Calculated properties

We ran optB88-vdW//r²SCAN+rVV10 on the reaction CHO2* + H2 → HCOOH + H* at a full inhibitor layer of HCOOH (bound by HCOOH + NH2* → CHO2* + NH3; 4.3 per nm²) on NH₂/NH-terminated amorphous Si₃N₄ (4.3 NH₂/nm², 4.3 NH/nm²) (1.16 nm² surface unit cell) (remark: r2SCAN+rVV10 missed its lab check on layers' densities and losses; its edge-sharing tetrahedra may be unusually reactive; one patch of a glass that a learned potential made; the slab has a lower form) and found that its barrier height measured from the adsorbed state is 2.04 eV, its transition-state level, with the zero of energy at the separated reactants is 1.91 eV, its ΔE, separated reactants → adsorbed products is 0.83 eV, its net reaction energy with reactants and products at infinite separation is 1.04 eV and its E_des of the gaseous product is 0.21 eV.
We ran a collision-limit estimate on r²SCAN-D4//PBE0-D3(BJ) on the gas-phase reaction SiCl(OiPr)3 → Si(OiPr)3 + Cl (remark: not checked against measurements) and found that its upper limit of log10 k∞ (k∞ in s⁻¹) at 200 °C is -36.9, its upper limit of log10 k∞ (k∞ in s⁻¹) at 300 °C is -27.4 and its upper limit of log10 k∞ (k∞ in s⁻¹) at 400 °C is -20.7.
When O-site N in amorphous In-Ga mixed oxide ([In]:[Ga] = 1:1) (at an O position whose bonds measured 1.84 and 1.86 Å to Ga and 2.08 Å to In before the defect was introduced) is calculated with DD-PBE0 (remark: a learned potential made the glass; not checked against measurements, and a related check on crystals missed; a single hole may be bound too weakly; one site in one model), the effective correlation energy U is 0.03 eV.
When the [1-10] step on the (110) surface of WSi₂ (tungsten silicide) (C11b structure, unreconstructed, one layer high, from the vicinal (2 2 -1) surface with terraces 15.6 Å wide, third lowest-energy edge termination in PBEsol at midway chemical potentials, whose least coordinated atom is W with 5 neighbours, with 1 fewer Si atom per period than the crystal and its terraces would have, mean over the W atoms with 8 neighbours within 3.13 Å) is calculated with DFT-PBEsol, the outward displacement from the bulk position normal to the vicinal surface is -0.12 angstrom, the average bond length change relative to bulk is -1.2 % and the mean energy of the filled d states (E_F set to zero) is -2.37 eV.
We ran r²SCAN with HSE06 band edges on Pᵢ in zinc blende cadmium monosulfide (remark: a lower state may be missing; a further charge may be stable) and found that its maximum stable charge state, q_max is 3 e and its lowest charge state that is stable is -1 e.
When gaseous Fe(PF3) (name: (trifluorophosphine)iron) is calculated with ωB97M-V//ωB97X-D3(BJ) (remark: a ground state's spin is unsure), the energy of the relaxed cation relative to the cation at the neutral geometry is -0.15 eV and the anion energy change on optimisation from the neutral molecule's geometry is -0.13 eV.
When the reaction RhCp(CO)2* + O* → Rh(cyclo[CCHCHCHCH])(CO)2* + OH* on Rh(111) is calculated with r²SCAN+rVV10//rev-vdW-DF2 (remark: the same calculation in rev-vdW-DF2 missed its lab check; the slab's lower magnetic state isn't used), the E_a relative to separately adsorbed reactants is 1.13 eV.
We ran r²SCAN+rVV10//rev-vdW-DF2 on the reaction SiHI2* → SiHI* + I* on Ni-terminated δ-Ni2Si(100) (axes b < a < c) (remark: the same calculation in rev-vdW-DF2 missed its lab check; no saddle was found on the path; further bonds break past the saddle) and found that its top of the proposed energy profile, referenced to the adsorbed reactant is 0.01 eV.
When interstitial H (2.7 Å into the electrode from the electrode's outer plane; nearest its centre are H at 0.0 Å, N at 1.0 Å and Ti at 1.9 Å) in a stack of TiN(001)/monoclinic HfO₂(010)/TiN(001) capacitor with excess oxygen (3.7 atoms/nm²) is calculated with PBEsol on r²SCAN geometries (remark: atoms' shifts narrowly missed their lab check; one small model of the interface), the initial-state contribution to the defect-induced N 1s binding-energy shift of an atom 1.0 Å from the defect's center is 0.26 eV, the mean defect-induced chemical shift of the titanium 2p binding energy (initial state, 2 atoms at 1.9 Å from the defect centre) is -0.18 eV, the initial-state contribution to the defect-induced Ti 2p binding-energy shift of an atom 2.0 Å from the defect's center is -0.20 eV, the initial-state contribution to the defect-induced N 1s binding-energy shift of an atom 2.2 Å from the defect's center is 0.00 eV, the mean defect-induced chemical shift of the nitrogen 1s binding energy (initial state, 2 atoms at 2.3 Å from the defect centre) is 0.03 eV and the initial-state contribution to the defect-induced Ti 2p binding-energy shift of an atom 2.6 Å from the defect's center is 0.10 eV.
When the Ge_Si–Nᵢ pair in diamond cubic elemental silicon (Fd-3m, cubic) (charge 0, Cs symmetry, local vibrational mode: the 3rd highest of 3 found about its light atoms, mostly of atoms other than the defect's N) is calculated with DFT-r2SCAN (remark: further local modes may be missing; less sure, as it changed much in a smaller cell), the squared amplitude of the normalized mass-weighted eigenvector on a Si atom 1.76 Å from the defect N is 0.27, the squared amplitude of the normalized mass-weighted eigenvector on a Si atom 1.77 Å from the defect N is 0.19 and the squared amplitude of the normalized mass-weighted eigenvector on a Si atom 1.73 Å from the defect N is 0.09.
When wurtzite AlN with B on 8.33% of the cation sites ((0001) film at -1% biaxial strain, one quasi-random Al44B4N48 cell, uniform polarization reversal through the layered hexagonal structure) is calculated with DFT (LDA) (remark: the same calculation in r2SCAN+rVV10 missed its lab check; real films switch at far lower fields), the intrinsic coercive field for forward switching, from the steepest slope of the energy path is 40.0 MV/cm and the intrinsic coercive field from the maximum slope of the switching path, backward is 40.0 MV/cm.
We ran HSE06 at r²SCAN's lattice on B on Si's site next to interstitial C in 4H-SiC (P63mc) (4H polytype, charge +1, Cs symmetry, local vibrational mode: the highest of 5, shared by the defect's B and C) and found that its ν_harm is 1397 cm^-1.